DFT results

## alpha-CdCrO4
r²SCAN results
phonon cut-off frequency ν_max: 1017 cm-1
ω_LO,max at Γ: 1017 cm-1
mean phonon frequency: 386 cm-1
Θ_D from the first moment of the phonon DOS: 740 K
largest frequency gap in the phonon band structure: 326 cm-1
energy of zero-point lattice vibrations: 71.7 meV atom⁻¹